Simulation summary

Crystal & Space group & Case & Method & Remark & Density of electronic states g(E) within roughly 0.2 eV on either side of the Fermi level [states/eV per atom] \\
\hline
InAlCO & P3m1 & biaxial ε$_∥$ = +2.4%, (0001) plane & PBE+D3 & doubtful: the average over energy may be far from the value at the Fermi level itself, and can even change the other way & 0.131 \\